crystal	symmetry	system	method	remark	result
Fe6Co5Ni	P-3m1	-	PBEsol	without LO-TO splitting	ω<sub>max</sub>(Γ) 273 1/cm
La-Ir-Pd compound La<sub>2</sub>IrPd	No. 225	-	v2-sregTM	-	N(E) within ~0.4 eV of E<sub>F</sub> 0.615 states/eV per atom
Ba5Mg4In4	C2/m	(101) surface, 14.1 Å film	PET-OMAD-S (machine-learned potential)	-	surface energy 0.50 J/m2
Ti-Mo-Al compound Ti<sub>2</sub>MoAl<sub>3</sub>	-	(100) film, ~8 Å thick, indexed on the ordered crystal's axes	r2SCAN	-	N(E) within ~0.2 eV of E<sub>F</sub> 0.536 states/eV per atom
Ni5Sn	Cmmm	(100) surface, 7.3 Å film	BEEF-vdW	doubtful: it includes the strain energy of another functional's geometry	surface energy 1.75 J/m2
Pt-Sn compound Pt<sub>2</sub>Sn<sub>5</sub>	No. 166	(10-11) slab, 11.7 Å thick film	OFR2	doubtful: it includes the strain energy of another functional's geometry	surface energy 0.60 J/m2
Al<sub>6</sub>BAs<sub>7</sub>	No. 160	neutral point defect V<sub>B</sub>, 56-site supercell	PBEsol	doubtful: the cell isn't fully relaxed	calculated E<sub>LUMO</sub> − E<sub>HOMO</sub> 0.000 eV
MgIr3	I4/mmm	-	AM05	-	N(E) within ~0.4 eV of E<sub>F</sub> 0.694 states/eV per atom
Ti-Ir compound TiIr<sub>2</sub>	No. 12	point defect Pt<sub>Ir</sub> (next to 7 Ir and 5 Ti), 1/24 substitution	HSE06	-	N(E) within ~0.4 eV of E<sub>F</sub> 0.358 states/eV per atom
Ti-Ag compound Ti<sub>2</sub>Ag<sub>3</sub>	No. 129	-	LDA	-	magnetic moment 0.09 μB per atom
InGa<sub>2</sub>As<sub>2</sub>Sb	No. 44	(100) slab, 6.3 Å thick film	r2SCAN	-	mean nearest-neighbour distance 2.515 Å; distance between the top and bottom atomic planes of the slab 5.028 Å; shortest interatomic distance 2.430 Å
Pt-Au compound Pt<sub>2</sub>Au	No. 139	(100) slab, 7.0 Å thick film	PBEsol	-	electron work function 5.10 eV